First-principles data

PBEsol on rescaled r²SCAN geometries run on PtAl [P2_13, #198], self-supporting film (orientation (100), thickness 0.73 nm), 6 atomic planes, top and bottom both Al/Pt-terminated, each 0.92 Å from the next Al/Pt layer inward as cut, ordered overlayer of 4.2 N adatoms per nm² on the upper surface finished: density of states at the Fermi energy per conductor atom = 0.326 states/(eV atom)